DFT results

According to rev-vdW-DF2, cyclo[CCCCHCH(O)CH] adsorbed on Mo(110) (remark: some starts fell apart, so it may be short-lived) has a shortest bond from adsorbate O to surface Mo of 2.12 Å, a shortest bond from adsorbate C to surface Mo of 2.15 Å, a O-C bond length within the adsorbate of 1.49 Å and a longest C-C bond length within the adsorbate of 1.53 Å.